DFT results

| compound | symmetry | case | theory | remark | CBM depth below vacuum [eV] |
|---|---|---|---|---|---|
| MgSn₂Sb₂ | #36 | (010) facet, 8.6 Å film | HSE03 | doubtful: this k-mesh is coarse for a metal | 4.26 |
| KICl₂ (potassium dichloroiodate) | #15 | (001) facet, 17.3 Å film | sX-LDA | - | 3.96 |
| SrAu₂SiSe₄ | #23 | (100) facet, 16.4 Å film | HISS | - | 3.70 |
| NaNiO₂ (sodium nickel oxide) | #59 | (010) facet, 9.0 Å film | r2SCAN+rVV10 | - | 3.94 |
| LaAl3O6 | C2/c | (001) surface, 10.9 Å film | DFT (LDA) | - | 2.69 |
| Tl2TeCl2Br4 | C2/m | (001) surface, 12.1 Å film | WC | - | 4.19 |
| Be₂ZnSe₃ | #9 | (010) facet, 5.6 Å film | HSEsol | - | 3.56 |
| NiWO₄ (nickel tungstate) | #14 | (001) facet, 5.0 Å film | hybrid DFT (HSE06) | - | 4.20 |